Calculated properties

product complex of the gas-phase reaction Ru(EtCp)(dmpd) + Si(NH2)4 → Ru(NHSi(NH2)3)(dmpd) + EtCpH, singlet; second reactant: a molecular model of an amino group; surface modeled: silicon nitride; EtCpH: 1-ethylcyclopentadiene, dmpd: 2,4-dimethylpentadienyl by ωB97X-D3(BJ) → d(Ru–C) for the bond broken by the reaction 2.21 Å, Ru–C Mayer BO (bond cleaved in the reaction) 1.21, d(H–N) for the bond broken by the reaction 2.46 Å, H–N Mayer BO (bond cleaved in the reaction) 0.00, Ru–N separation for the bond created by the reaction 2.11 Å, Ru-N MBO (bond formed on reaction) 0.55
gas-phase reaction Ru(C2H5)Cp(CO)2 + cyclo[CH2SiH2CH2SiH2] → Ru(CH2SiH2CH2SiH2CH2CH3)Cp(CO)2, second reactant: a molecular model of a carbosilane ring of two Si; surface modeled: a low-k organosilicate by ωB97X-D3(BJ) → product Ru-C distance for the bond that was broken 5.91 Å, Ru–C Mayer bond order in the product (broken bond) 0.00, r_Ru–C (new bond, product geometry) 2.14 Å, Mayer bond index for the Ru-C bond formed in the product 0.86, r_Si–C (new bond, product geometry) 1.87 Å, Mayer bond index for the Si-C bond formed in the product 1.06